DFT results

TlF (space group Pm-3m) by HSE06@PBE → calculated bandgap energy 1.25 eV
CdSnZnO3 (space group P4mm, #99) by MACE-MPA-0 (machine-learned potential) (remark: doubtful: it includes the strain energy of another functional's geometry) → heat of formation -1.12 eV per atom
Heusler MnRu2Si, +3% isotropic strain within the (001) plane by DFT (r2SCAN) → calculated bandgap energy 0.00 eV
Sr2H2ClBr (space group P4mm), +1.6% uniaxial strain along [100] by PW91 → volume per atom 21.1 Å3/atom